With transition-state theory on HSE06-D3(BJ)//r2SCAN+rVV10, we obtain for the etch step (*Si)(*SiH)SiF2 + HCl(g) → (*SiH)SiClF2 + *SiH (HCl breaking the Si-Si back bond; once the site has reacted with 1 HF) on Si(110), with one H on each top Si atom (1.25 nm² cell) (remark: r2SCAN+rVV10 missed its lab check on barriers) a log10 of the reaction rate per free site in s⁻¹ from the gas phase at 1 Torr and 25 °C of -24.4, a log10 of the reaction rate per free site in s⁻¹ from the gas phase at 1 Torr and 250 °C of -12.7, a log10 of the reaction rate per free site in s⁻¹ from the gas phase at 1 Torr and 600 °C of -6.3, a log₁₀ of the surface reaction rate constant k (s⁻¹) from the adsorbed state at 25 °C of -18.8 and a log₁₀ of the surface reaction rate constant k (s⁻¹) from the adsorbed state at 250 °C of -5.7.